clean (001) face of HfO2 in the monoclinic phase, surface Hf atom (bonded to 5 O, and to N of the adsorbate; 0.6 Å below the adsorbate-free surface's top heavy atom; one of 2 alike) beside intact adsorbed Hf(NMe2)4, adsorption density 0.95 nm⁻² | HSE06 ΔSCF on r2SCAN+rVV10 geometries (remark: its lab check passed, but had no case like this; the surface is metastable, as it has a lower form; partly dissociated, with a bond stretched by over 18%; includes a rearrangement of the slab; less sure for a transition metal in a compound) | ΔBE(Hf 4f7/2) vs. the substrate peak -0.35 eV